First-principles data

Task: estimate the hybrid DFT (HSE06) result for a C substitutional on O in rutile tin dioxide (P42/mnm) (N↑ − N↓ equivalent to 1 μB at q = +3 and 0 μB at q = +2) (remark: it has rearranged away from the named sites; the same atoms are lower as another defect; such values missed their lab check).
Answer: Franck–Condon relaxation energy in charge state +3 after a vertical transition from charge state +2 2.26 eV